Computed values

an O vacancy near the interface of amorphous HfO2 on monolayer WSe2, 2.5 Å into the amorphous HfO2 from interface 1, at a site bonded to 3 Hf by HSE06+D3(BJ) (remark: one site in one model; shallow levels aren't counted; the defect moves or rebonds away from this site; a lower structure may be missing) → energetically favoured defect charge q throughout the energy gap of single-layer WSe₂ 2 e